{"formula": "V2Pt3Zn", "sg": "P4/mmm", "case": "(110) surface, 7.7 Å film", "xc": "r²SCAN", "remark": "doubtful: it includes the strain energy of another functional's geometry", "surface energy [J/m2]": 2.5}
{"formula": "GeSiO4", "sg": "P21/c", "case": "(001) surface, 7.0 Å film", "xc": "SevenNet-l3i5+D3(BJ) (machine-learned potential)", "surface energy [J/m2]": 1.9}
{"formula": "Pt2Cu", "sg": "Cmcm", "case": "(100) surface, 3.8 Å film", "xc": "GGA-PBEsol", "surface energy [J/m2]": 2.1}
{"formula": "SnPb4Se4Te(010) slab", "sg": "Cm, No. 8", "case": "4.3 Å film", "xc": "HSE", "surface energy [J/m2]": 0.2}